formula, space group, case, method, remark, result
"a-InGaZnO4 (low density, 4.75 g/cc)", -, "In atom (bonded to 5 O; 3.12 Å from the defect) at interstitial H (charge +1; as a hydroxyl; nearest metals Zn at 2.3 Å, Zn at 2.4 Å, In at 2.6 Å, Zn at 2.7 Å and Ga at 2.9 Å)", HSE06 on r2SCAN geometries, "such values missed their lab check, which had only other elements; a learned potential made the glass", C_Q(¹¹⁵In) 356 MHz
the reaction [CH3][N]1[SiH]2[N]([CH3])[C]12[CH3]* → cyclo[C(CH3)(NCH3)N(CH3)SiH]* on Ir(111), -, -, harmonic transition-state theory on optB88-vdW//rev-vdW-DF2, the same calculation in rev-vdW-DF2 missed its lab check on barriers; a bond is so stretched that an adsorbate may be little more than its pieces; it probably has a faster way to split; further bonds break past the saddle, decadic logarithm of the backward rate coefficient in s⁻¹ at 300 °C 13.0
HfI4 adsorbed on the clean Ru(0001) surface, -, "intact molecule, surface coverage 0.99 nm^-2", vdW-DF2, "the same calculation in r2SCAN+rVV10 missed its lab check; partly dissociated, with a bond stretched by over 18%", adsorption energy (negative if bound) -2.79 eV
reaction SiH4* + F* → SiH3* + HF* on Mo/Si-terminated tetragonal MoSi2(110), -, -, optB88-vdW//rev-vdW-DF2, the same calculation in rev-vdW-DF2 missed its lab check, E_a relative to separately adsorbed reactants 1.15 eV
CaCu2Si2, No. 139, structure optimized with r2SCAN, LAK, -, "resistivity–mean free path product for transport along a, constant-λ approximation 14.1 ×10⁻¹⁶ Ω m²; c-axis ρ₀λ figure of merit in the constant-mean-free-path approximation 10.1 ×10⁻¹⁶ Ω m²; ρ_0λ from the directionally averaged conductivity in the constant-mean-free-path approximation 12.4 ×10⁻¹⁶ Ω m²"
free pair of neutral potassium and indium atoms, -, "lowest-energy electronic solution found, interaction potential in units of the bare nucleus–nucleus Coulomb energy", scalar-relativistic r2SCAN, not checked against measurements, Coulomb screening function at an internuclear distance of 0.25 Å 0.181; Coulomb screening function at an internuclear distance of 0.3 Å 0.144; Coulomb screening function at an internuclear distance of 0.35 Å 0.114; Coulomb screening function at an internuclear distance of 0.4 Å 0.0912; Coulomb screening function at an internuclear distance of 0.45 Å 0.0745; Coulomb screening function at an internuclear distance of 0.5 Å 0.0617
"methylated amorphous SiO2 (a model of SiOCH), with 2.8 Si-CH3 and 1.4 OH per nm²", -, "(2,4-dimethylpentadienyl)(ethylcyclopentadienyl)ruthenium adsorbed on a full inhibitor layer of acetic acid (bound by AcOH + OH* → C2H3O2* + H2O; 0.7 per nm²), 1.45 nm² cell", transition-state theory on optB88-vdW//r2SCAN+rVV10, not checked against measurements; one patch of a glass that a learned potential made; the slab may have a lower form; with estimated vibrations, log10 k_des (k_des in s⁻¹) for desorption of the intact molecule at 150 °C 9.5; log10 k_des (k_des in s⁻¹) for desorption of the intact molecule at 250 °C 11.3; log10 k_des (k_des in s⁻¹) for desorption of the intact molecule at 350 °C 12.5
ML NbOBr2 (structure type: NbOI2), -, "biaxially strained by -4%, polar distortion removed, polar-phase cell retained", LDA, not checked against measurements; it has no polar well, total energy minus that of the polar form 0.0 meV per 8-atom cell
monoclinic HfO2(010) sandwiched between TiN(001) electrodes, -, O atom (bonded to 3 Hf at 1.99 to 2.15 Å; 2.6 Å from the defect's centre; 4.1 Å into the monoclinic HfO2(010) from the electrode's outer plane) at interstitial N (2.1 Å into the monoclinic HfO2(010) from the electrode's outer plane) in a stack, LAK ΔSCF on r2SCAN geometries, "atoms' shifts narrowly missed their lab check; one small model of the interface; the stack has a lower, rebuilt form; includes a wider rearrangement of the stack; atoms move off their sites", ΔE_B(O 1s) relative to the same atom in the defect-free system -0.99 eV
W, Im-3m, "Sb on W's site at the 1/2⟨111⟩ 71° mixed dislocation, Burgers vector 1/2⟨111⟩, line along ⟨111⟩, glide plane (110), one defect per 8.2 Å of line", GGA-PBEsol, -, Sb nearest-neighbour distance at the dislocation core 2.73 Å; Löwdin charge on Sb at the dislocation core 0.05 e; core-centre distance of the minimum-energy site 2.3 Å; excess Voronoi volume of its most stable site in the clean dislocation core 13.0 %
association complex formed by AlH(CH3)2 and AlI3 in the gas phase before they exchange ligands to yield AlH(CH3)I and Al(CH3)I2, -, S = 0, PBE0-D3(BJ)//ωB97X-D3(BJ), not checked against measurements, enthalpy relative to the separated reactants at 298 K -146.4 kJ mol⁻¹
lone palladium atom on a free-standing one-layer 1H-MoSe2 membrane with a small pore of two neighbouring missing Se columns, -, at its adsorption site, r2SCAN+rVV10, this method missed its lab check, normal distance to the central plane of the 2D layer 1.32 Å
an isolated pair of neutral Li and Se atoms, -, "lowest electronic state found, spin-unrestricted", scalar-relativistic r2SCAN, -, ⟨S²⟩(R = 0.1 Å) 0.75; ⟨S²⟩(R = 0.125 Å) 0.75; ⟨S²⟩(R = 0.15 Å) 0.75; ⟨S²⟩(R = 0.2 Å) 0.75; ⟨S²⟩(R = 0.25 Å) 0.75; ⟨S²⟩(R = 0.3 Å) 0.75
N_O in amorphous In-Ga-Zn-O (In:Ga:Zn = 3:1:1), -, "at an O site with original In–O bond lengths of 2.06, 2.06 and 2.17 Å", DD-PBE0, "a learned potential made the glass; not checked against measurements, and a related check on crystals missed; a single hole may be bound too weakly; one site in one model", (0/+1) donor level below the conduction band 0.93 eV; (-1/0) acceptor level below the conduction band 0.79 eV; (0/+1) donor level above the valence band 2.07 eV; (-1/0) acceptor level above the valence band 2.21 eV
"TiCl4 adsorption on hydroxylated hexagonal La2O3(0001), OH coverage 10.0 nm⁻²", -, "intact molecule, surface coverage 0.83 nm^-2", RPA+rSE@PBEsol//r2SCAN+rVV10, "not checked against measurements; one of several forms of this termination; the surface is metastable, as it has a lower form; a bond of the surface opens", adsorption energy (negative if bound) -3.29 eV
a Si dangling bond (backed by three Si) near the interface of Hf0.5Zr0.5O2/SiO2 on Si(001), -, "0.7 Å into the Si from interface 4, the lower (001) face of Si against SiO2", r²SCAN, one site in one model; one charge is only metastable; a lower electronic state wasn't relaxed; the same calculation in HSE06 failed its lab check, energy of the +1/0 charge transition level above the valence-band maximum of silicon -0.20 eV
SiFI3/TaSi2(10-12) (Si-terminated), -, -, rev-vdW-DF2, this method missed its lab check, "adsorption energy E_ads (negative = bound) -0.66 eV; E_f (vs. HF(g), SiH4(g), HI(g), H2(g)) -3.82 eV"
AlH(CH3)2* + CoCl2* -> AlH(CH3)2Cl* + CoCl* on Al/Co-terminated CoAl (110), -, -, r2SCAN+rVV10//rev-vdW-DF2, this method puts whole depositions too far uphill; the energy of spin polarization is rev-vdW-DF2's; the program warned about an electronic state; the slab's lower magnetic state isn't used, "energy change of the surface reaction, each species adsorbed on its own 0.14 eV"
β-Ga2O3 (space group C2/m) doped with 9.5×10²⁰ cm⁻³ Sb substituting for 2.5% of the Ga, -, "ordered neutral dopants, site CN = 6 (O neighbors), undoped-host lattice (r2SCAN), site sym. m, w/o SOC", HSE06 on r2SCAN geometries, not checked against measurements, calculated in-gap impurity band centroid above the valence band edge 2.67 eV; calculated minimum energy E_min of the impurity-derived gap states (vs. VBM) 2.53 eV; calculated in-gap impurity band maximum above the valence band edge 2.69 eV; occupancy of the in-gap impurity band 100 %; weight of the in-gap impurity states on the Sb site 36 %; contribution of the atoms neighboring Sb to the in-gap impurity band 52 %
clean RuAl(110) surface, -, "O atom (bonded to C, and to Al and Ru of the surface) of intact adsorbed HCOOH, adsorbed at an areal density of 1.00/nm²", PBEsol ΔSCF on r2SCAN+rVV10 geometries, "not checked against measurements; at best metastable, as a reacted form is lower", ΔBE(O 1s) vs. O bonded to C in HCOOH(g) (adsorbate-free surface work function Φ added) -2.60 eV
β-Si3N4(0001) with surface densities of 6.0 NH2/nm² and 6.0 NH/nm², -, "etch step (*N)2(*NH)SiF + CHF3(g) → (*N)2SiF2 + *NH(CHF2) (CHF3 breaking the Si-N back bond (to *NH)), 1.50 nm² supercell", r2SCAN+rVV10, -, bond length of the newly formed Si–F bond in the product state 1.72 Å; bond length of the newly formed N–C bond in the product state 1.28 Å
Ge, Fd-3m, "As on Ge's site at the extrinsic stacking fault on (111), charge +1, relative to its site in the bulk", r2SCAN (VASP), not checked against measurements, E_site at d = 1.2 Å from the fault center (cubic layer) -0.009 eV; site energy at 2.0 Å from the fault center (hexagonal stacking) -0.031 eV; site energy at 4.5 Å from the fault center (hexagonal stacking) -0.026 eV; E_site at d = 5.3 Å from the fault center (cubic layer) -0.012 eV; E_site at d = 8.6 Å from the fault center (cubic layer) -0.002 eV
amorphous In-Ga-Zn oxide (In:Ga:Zn = 1:3:6), -, "Zn atom (bonded to 3 O; to 4 O without the defect; 1.72 Å from the defect) at an O vacancy (charge 0; the missing O was bonded to 1 In, 1 Ga and 2 Zn; nearest metals Ga at 1.7 Å, Zn at 1.7 Å, Zn at 1.9 Å, In at 2.8 Å and Ga at 3.5 Å)", r²SCAN, not checked against measurements; a learned potential made the glass; with the core hole its sign may differ, "Zn 1s XPS binding energy shift (initial-state approximation) referenced to the mean of all Zn sites in the defect-free film 0.97 eV; Zn 1s binding energy shift in the initial-state approximation, relative to the same atom without the defect 0.75 eV"
self-trapped-hole peroxide state (q = +2) in a-In-Ga-Zn-O with In:Ga:Zn = 3:1:2, -, "within a few Å of a VBM O site (initial bond lengths: O–Zn 1.96 Å, O–In 2.05 and 2.07 Å), E_F = E_CBM, vs. defect-free film", HSE, "a learned potential made the glass; not checked against measurements, and a related check on crystals missed; one site in one model", "E_form, charge state +2 2.74 eV"
Si(110) surface with its remaining dangling bonds terminated by H, -, "reaction SnCl2(g) → SnCl2* (addition to dangling bonds; the Sn atom bridges the two sites) at two bonded surface atoms (bare Si and bare Si), 1.25 nm² supercell", r2SCAN+rVV10, -, zero-point correction to E_a from the adsorbed state 0.00 eV; ΔE_ZPE of the TS with respect to the separated reactants 0.02 eV; zero-point vibrational energy (ZPVE) correction to the reaction energy of the product relative to the separated reactants 0.05 eV
nitrogen on the oxygen site with added hydrogen near the interface of a-HfO2 on a-In3GaZn2O8, -, 6.4 Å from interface 1 on the amorphous In3GaZn2O8 side, TASK, one site in one model; one charge is only metastable; the glass itself may hold the carrier; the passivant doesn't stay bonded at the defect; the same calculation in HSE06 missed its lab check, thermodynamic charge-state transition energy (+1/0) measured from the valence band top of amorphous In3GaZn2O8 -0.12 eV
gaseous Os(OH)2⁺, -, "doublet, cation of: dihydroxoosmium", B2GP-PLYP-D3(BJ)//ωB97X-D3(BJ), a ground state's spin is unsure, E_el(quartet) − E_el(doublet) 0.24 eV
the aqueous oxidation of the Si-Si bond of Si(SiH3)2F-SiH3 (a cluster model of silicon) by H2O2, -, "3 further explicit waters, etchant at 1 mol/L, multistep oxidation", ωB97M-V/SMD//B3LYP-D4, this method missed its lab check, "Gibbs free energy barrier at 25 °C (largest rise from the reactants or any preceding minimum) 73.3 kJ mol⁻¹; per-bond log10 TST rate (rate in s⁻¹) for 1 M etchant at T = 25 °C 0.0; log10 k_Eyring (second order, per bond, k in L mol⁻¹ s⁻¹, dilute limit, 25 °C) 0.0"
gas-phase DEA channel AlCl2(OSiH3) + e⁻ → AlCl2⁻ + SiH3O, -, -, B2GP-PLYP-D3(BJ)//ωB97X-D3(BJ), not checked against measurements, thermochemical threshold at 0 K 3.51 eV
vacancy of Pb paired with a vacancy of O at the 180° domain wall on (100) in tetragonal PbTiO3, -, "with a and b clamped to SrTiO3, charge 0, defect at (0, 0, 0) and (-0.5, 0, -0.5) of the non-polar parent's cell, one defect per 65 Å² of wall", r2SCAN+rVV10, not checked against measurements, "defect binding energy at the domain wall, where positive values favor binding 0.265 eV; magnitude of the defect energy difference between the two domains 0.426 eV"
adsorbed GeCl4 on the Si0.5Ge0.5(100)-2×1 surface with singly H-terminated dimers (one H per dimer atom), -, "coverage 0.82 per nm², reacted: split into GeCl3 (on Ge) and Cl (on Si), 1 Ge-Cl bond opened", RPBE-D3//r2SCAN+rVV10, not checked against measurements; one random arrangement of the alloy; other products may be lower, reactive adsorption energy relative to the gas-phase molecule (negative = exothermic) -1.02 eV
wurtzite AlN with 25% Nd on the cation sublattice, -, "zero external stress, single Al36Nd12N48 SQS cell, concerted ferroelectric switching via layered hexagonal geometry", r2SCAN+rVV10, 4f levels left out, volume per cation at the transition state 24.24 Å3; (c/a)_TS 1.307; calculated band gap E_g (at the transition state) 1.74 eV